{"compound": "Gd2Ge2O7", "space_group": "C2/m", "system": "(110) surface, 5.5 Å film", "method": "r²SCAN", "conduction band minimum below the vacuum level [eV]": 2.82}
{"compound": "CuLaO3 (010)", "space_group": "Ama2", "system": "19.0 Å thick layer", "method": "GGA-PBEsol", "conduction band minimum below the vacuum level [eV]": 4.16}
{"compound": "lutetium scandate (001)", "space_group": "Pnma", "system": "10.6 Å thick layer", "method": "r2SCAN+rVV10", "conduction band minimum below the vacuum level [eV]": 2.07}
{"compound": "SnGaBaH (11-20)", "space_group": "P3m1", "system": "6.8 Å thick layer", "method": "HISS+SOC", "remark": "doubtful: the cells may differ in a second way, such as a distortion that only some of them made, so their differences needn't come from the stated change", "conduction band minimum below the vacuum level [eV]": 3.74}
{"compound": "AlCrSe3", "space_group": "Cmc21", "system": "sheet, 2L", "method": "MVS", "conduction band minimum below the vacuum level [eV]": 5.63}
{"compound": "KZnSb", "space_group": "P-6m2", "system": "(11-20) surface, 9.0 Å film", "method": "r²SCAN", "conduction band minimum below the vacuum level [eV]": 2.53}
{"compound": "GaCuOS (001)", "space_group": "P21/c", "system": "8.8 Å thick layer", "method": "r2SCAN+SOC", "conduction band minimum below the vacuum level [eV]": 3.78}
{"compound": "LaCu2F6", "space_group": "C2/m", "system": "(110) surface, 7.4 Å film", "method": "GGA-PBEsol", "conduction band minimum below the vacuum level [eV]": 5.25}
{"compound": "SrSbAsO6 (11-20)", "space_group": "P312", "system": "5.1 Å thick layer", "method": "r²SCAN", "conduction band minimum below the vacuum level [eV]": 3.27}
{"compound": "In2TeS4", "space_group": "I4/m", "system": "(100) surface, 10.9 Å film", "method": "HISS+SOC", "conduction band minimum below the vacuum level [eV]": 4.36}
{"compound": "VMgO3 (010)", "space_group": "Cmcm", "system": "15.2 Å thick layer", "method": "HSE12s", "conduction band minimum below the vacuum level [eV]": 3.07}
{"compound": "In2SnTeO8", "space_group": "Cmmm", "system": "(010) surface, 10.5 Å film", "method": "mTASK", "conduction band minimum below the vacuum level [eV]": 5.01}